formula & system & functional & remark & I$_{IR}$ per cell (E ⊥ surface) [km/mol] \\
\hline
hydroxylated α-Al2O3(0001), with 15.3 bridging OH per nm² & band of the Mo-F stretch of F bonded to Mo (one mode per cell) at the reacting site after the step O-H* + (O)2MoF4* → (O)3MoF3* + HF (earlier: MoF6 binds at O-H and loses F as HF, then the grafted group loses F as HF to another O-H), 1.4 nm² cell & rev-vdW-DF2 & not checked against measurements; the product may have lower forms; less sure, as it couples to atoms that were held & 90 \\